Calculations on monoclinic Mg₇Zn₂In₂ (space group C2/m, no. 12) with r2SCAN yield an E_form of -0.05 eV per atom. With r2SCAN, we obtain for CdGaSbO5 (space group C2/c) an E_form of -1.69 eV per atom. With r²SCAN+rVV10, we obtain for tetragonal TlSnSbBr₆ (space group P4₂nm, no. 102) an E_form of -0.72 eV per atom. Calculations on triclinic C₈H₁₂BiCu₂I₅N₄ (space group P-1, no. 2) with r²SCAN+rVV10 yield an E_form of -0.12 eV per atom.